silver fluoride (AgF) [Pm-3m]; DFT-r2SCAN; interband absorption onset energy 1.40 eV; total solar absorptance of an opaque surface 84 %; T_lum (film thickness 10 nm) 83 %; mean interband ε″ (800–2500 nm) 0.47
AuNbS₂ [P-6m2]; DFT-r2SCAN; interband absorption onset energy 0.88 eV; total solar absorptance of an opaque surface 59 %; T_lum (film thickness 10 nm) 35 %; hyperbolic spectral bandwidth Δ(ħω) 0.00 eV; mean interband ε″ (800–2500 nm) 3.6
Li₃NdSb₂ [P-3m1]; DFT-r2SCAN; interband absorption onset energy 0.93 eV; total solar absorptance of an opaque surface 59 %; T_lum (film thickness 10 nm) 36 %; hyperbolic spectral bandwidth Δ(ħω) 0.00 eV; mean interband ε″ (800–2500 nm) 4.7
RbCuPtSe₃ [P2₁/m]; r2SCAN+rVV10; interband absorption onset energy 0.36 eV; total solar absorptance of an opaque surface 66 %; T_lum (film thickness 10 nm) 48 %; hyperbolic spectral bandwidth Δ(ħω) 0.07 eV; mean interband ε″ (800–2500 nm) 5.0